DFT results

Compound, Symmetry, Case, Theory, Remark, Result
SnGe3, C2/m, -, r2SCAN meta-GGA, -, DOS within ~0.2 eV of E_F 0.053 states/eV per atom
Pt, -, -, GGA-PBE, -, DOS within ~0.2 eV of E_F 1.882 states/eV per atom; average electron speed at the Fermi level 4.090 10⁵ m/s
L10 NiFe, P4/mmm, "(110) surface, 10.5 Å film", GGA-PBEsol, -, DOS within ~0.2 eV of E_F 0.868 states/eV per atom; largest on-site spin moment 2.922 μ_B
CV2, Pbcn, "(010) surface, 11.4 Å film", GGA-PBEsol, -, DOS within ~0.2 eV of E_F 0.812 states/eV per atom
PdPtGeSi(100) surface, Pmn2_1, film thickness 5.4 Å, WC, -, DOS within ~0.2 eV of E_F 0.494 states/eV per atom
Ta4GaSe8(001) surface, F-43m, film thickness 15.5 Å, r2SCAN meta-GGA, -, DOS within ~0.2 eV of E_F 0.355 states/eV per atom
VMoO2, P-3m1, "(10-10) surface, 4.7 Å film", GGA-PBE, "doubtful: the cells may differ in a second way, such as a distortion that only some of them made, so their differences needn't come from the stated change", DOS within ~0.2 eV of E_F 0.419 states/eV per atom
CuCo(11-20) surface, P-6m2, film thickness 7.4 Å, RPBE, -, DOS within ~0.2 eV of E_F 1.013 states/eV per atom; spin polarisation of the electronic states near the Fermi level -71.94 %; largest on-site spin moment 1.824 μ_B
Co2MoTiSi2(100) surface, Pmn2_1, film thickness 5.4 Å, GGA-PBE, -, DOS within ~0.2 eV of E_F 1.163 states/eV per atom
hcp Cd, P63/mmc, "(0001) surface, 22.6 Å film", PBEsol+SOC, -, DOS within ~0.2 eV of E_F 0.215 states/eV per atom
NiPt2Fe(110) surface, P4/mmm, film thickness 3.8 Å, GGA-PBE, -, DOS within ~0.2 eV of E_F 1.308 states/eV per atom; spin polarisation of the electronic states near the Fermi level -63.62 %; largest on-site spin moment 3.201 μ_B
PtPd2Ni3Si3, Amm2, "(010) surface, 5.2 Å film", GGA-PBEsol, -, DOS within ~0.2 eV of E_F 0.352 states/eV per atom
Al3Ag, Pm-3m, "(111) surface, 14.1 Å film", WC, doubtful, DOS within ~0.2 eV of E_F 0.444 states/eV per atom
In, -, "(001) slab, ~12 Å thick", GGA-PBEsol, -, DOS within ~0.2 eV of E_F 0.536 states/eV per atom
Te, Cmmm, "(100) surface, 6.8 Å film", GGA-PBEsol, doubtful, DOS within ~0.2 eV of E_F 0.362 states/eV per atom
CsCl-type RuSi(110) surface, -, film thickness 12.5 Å, SCAN, -, DOS within ~0.2 eV of E_F 0.282 states/eV per atom
MoGe, P6/mmm, "(10-10) surface, 10.9 Å film", revPBE, -, DOS within ~0.2 eV of E_F 0.567 states/eV per atom
Rh, -, -, GGA-PBEsol, -, DOS within ~0.2 eV of E_F 1.272 states/eV per atom; average electron speed at the Fermi level 6.198 10⁵ m/s
Pt2LaGeSi, P4/nmm, -, PW91, -, DOS within ~0.2 eV of E_F 0.534 states/eV per atom
ZrSe2, P6_3/mmc, "ultrathin sheet, thickness of 5 layers", GGA-PBE, doubtful, DOS within ~0.2 eV of E_F 0.202 states/eV per atom
orthorhombic AgF2, -, "ultrathin sheet, 1L", PBEsol+D3(BJ), -, DOS within ~0.2 eV of E_F 0.843 states/eV per atom
Mo2CoS4, C2/m, -, r2SCAN meta-GGA, -, DOS within ~0.2 eV of E_F 0.394 states/eV per atom
ScBa2CAs, P-6m2, -, AM05, doubtful, DOS within ~0.2 eV of E_F 0.395 states/eV per atom
CuCoGeSi(010) surface, Pmn2_1, film thickness 5.6 Å, WC, -, DOS within ~0.2 eV of E_F 0.706 states/eV per atom
HfTi2CN2(010) surface, Immm, film thickness 6.6 Å, GGA-PBEsol, -, DOS within ~0.2 eV of E_F 0.282 states/eV per atom
Lu, P63/mmc, "(0001) surface, 21.9 Å film", GGA-PBE, -, DOS within ~0.2 eV of E_F 2.058 states/eV per atom
AlCuCo(110) surface, F-43m, film thickness 7.9 Å, r2SCAN meta-GGA, "doubtful: the cells may differ in a second way, such as a distortion that only some of them made, so their differences needn't come from the stated change", DOS within ~0.2 eV of E_F 0.453 states/eV per atom; spin polarisation of the electronic states near the Fermi level -37.61 %; largest on-site spin moment 1.840 μ_B
AgLi3(110) surface, Fm-3m, film thickness 9.1 Å, AM05, doubtful, DOS within ~0.2 eV of E_F 0.378 states/eV per atom
Nb2AsP(010) surface, Imm2, film thickness 6.9 Å, GGA-PBE, -, DOS within ~0.2 eV of E_F 0.600 states/eV per atom
HfTiSe4, C2/m, "sheet, 1 layer", PBE+D3(BJ), doubtful, DOS within ~0.2 eV of E_F 0.173 states/eV per atom
Pd(110) surface, -, film thickness 11.0 Å, optB88-vdW, -, DOS within ~0.2 eV of E_F 2.154 states/eV per atom
MoPt2-type Pt2V(001) surface, -, film thickness 16.8 Å, rev-vdW-DF2, -, DOS within ~0.2 eV of E_F 1.030 states/eV per atom